Within r2SCAN meta-GGA, Pt₂Ta (Cmcm) (r2SCAN structure, axes c < b < a) is found to have a G/A (ballistic) across (111) of 0.475 ×10¹⁵ S/m².
ThCr2Si2-type Pd₂SrSb₂ (I4/mmm) (r2SCAN structure) was studied in LAK, where its G/A (ballistic) across (001) equals 0.565 ×10¹⁵ S/m², its G/A (ballistic) across (100) equals 0.441 ×10¹⁵ S/m², its G/A (ballistic) across (110) equals 0.433 ×10¹⁵ S/m², its G/A (ballistic) across (101) equals 0.465 ×10¹⁵ S/m² and its G/A (ballistic) across (111) equals 0.447 ×10¹⁵ S/m².
Within r2SCAN + spin-orbit coupling, Re₂Hf (P6₃/mmc) (r2SCAN structure) is found to have a G/A (ballistic) across (0001) of 0.551 ×10¹⁵ S/m², a G/A (ballistic) across (101̄0) of 0.524 ×10¹⁵ S/m², a G/A (ballistic) across (112̄0) of 0.537 ×10¹⁵ S/m² and a G/A (ballistic) across (101̄1) of 0.546 ×10¹⁵ S/m².
Within r2SCAN meta-GGA, PtNbSi (Pnma) (r2SCAN structure, axes b < a < c) is found to have a G/A (ballistic) across (001) of 0.413 ×10¹⁵ S/m², a G/A (ballistic) across (100) of 0.329 ×10¹⁵ S/m², a G/A (ballistic) across (010) of 0.418 ×10¹⁵ S/m², a G/A (ballistic) across (110) of 0.389 ×10¹⁵ S/m², a G/A (ballistic) across (101) of 0.370 ×10¹⁵ S/m² and a G/A (ballistic) across (011) of 0.398 ×10¹⁵ S/m².
Within HSE06 hybrid DFT, Lu5Tl3 (P63/mcm) (r2SCAN structure) is found to have a G/A (ballistic) across (0001) of 0.233 ×10¹⁵ S/m², a G/A (ballistic) across (101̄0) of 0.236 ×10¹⁵ S/m², a G/A (ballistic) across (112̄0) of 0.240 ×10¹⁵ S/m² and a G/A (ballistic) across (101̄1) of 0.248 ×10¹⁵ S/m².
C14 Laves phase CaLi₂ (P6₃/mmc) (r2SCAN structure) was studied in HSE06 hybrid DFT, where its G/A (ballistic) across (0001) equals 0.509 ×10¹⁵ S/m², its G/A (ballistic) across (101̄0) equals 0.611 ×10¹⁵ S/m², its G/A (ballistic) across (112̄0) equals 0.623 ×10¹⁵ S/m² and its G/A (ballistic) across (101̄1) equals 0.603 ×10¹⁵ S/m².
MoLu₆Sb₂ (P6̄2m) (r2SCAN structure) was studied in DFT (PBEsol) (remark: without dispersion, so weakly bound layers or chains may lie too far apart), where its G/A (ballistic) across (0001) equals 0.0680 ×10¹⁵ S/m², its G/A (ballistic) across (101̄0) equals 0.112 ×10¹⁵ S/m², its G/A (ballistic) across (112̄0) equals 0.114 ×10¹⁵ S/m² and its G/A (ballistic) across (101̄1) equals 0.0828 ×10¹⁵ S/m².
Within DFT (PBEsol), B2 PdMg (r2SCAN structure) (remark: the lattice has imaginary phonons at 295 K in one or more functionals) is found to have a G/A (ballistic) across (001) of 0.876 ×10¹⁵ S/m², a G/A (ballistic) across (110) of 0.920 ×10¹⁵ S/m² and a G/A (ballistic) across (111) of 0.994 ×10¹⁵ S/m².
AgTi₂ (I4/mmm) (r2SCAN structure) was studied in r2SCAN meta-GGA, where its G/A (ballistic) across (001) equals 0.593 ×10¹⁵ S/m², its G/A (ballistic) across (100) equals 0.431 ×10¹⁵ S/m², its G/A (ballistic) across (110) equals 0.451 ×10¹⁵ S/m², its G/A (ballistic) across (101) equals 0.445 ×10¹⁵ S/m² and its G/A (ballistic) across (111) equals 0.466 ×10¹⁵ S/m².
Within r2SCAN + spin-orbit coupling, CdCu₂ Laves phase (P6₃/mmc) (r2SCAN structure) is found to have a G/A (ballistic) across (0001) of 0.693 ×10¹⁵ S/m², a G/A (ballistic) across (101̄0) of 0.800 ×10¹⁵ S/m², a G/A (ballistic) across (112̄0) of 0.827 ×10¹⁵ S/m² and a G/A (ballistic) across (101̄1) of 0.789 ×10¹⁵ S/m².
Sc2Pt3Si2 (Pbam) (r2SCAN structure, axes c < a < b) was studied in r2SCAN meta-GGA, where its G/A (ballistic) across (001) equals 0.186 ×10¹⁵ S/m², its G/A (ballistic) across (100) equals 0.0848 ×10¹⁵ S/m², its G/A (ballistic) across (010) equals 0.145 ×10¹⁵ S/m², its G/A (ballistic) across (110) equals 0.114 ×10¹⁵ S/m², its G/A (ballistic) across (101) equals 0.166 ×10¹⁵ S/m² and its G/A (ballistic) across (011) equals 0.184 ×10¹⁵ S/m².
Within r2SCAN + spin-orbit coupling, antiperovskite InLa₃N (Pm3̄m) (r2SCAN structure) (remark: without dispersion, so weakly bound layers or chains may lie too far apart) is found to have a G/A (ballistic) across (001) of 0.283 ×10¹⁵ S/m², a G/A (ballistic) across (110) of 0.301 ×10¹⁵ S/m² and a G/A (ballistic) across (111) of 0.311 ×10¹⁵ S/m².